When Ba7CaPb16 (Pm) is calculated with HISS, the energy of mixing from BaPb2 and CaPb2 in the Pnma structure is -0.285 meV/atom.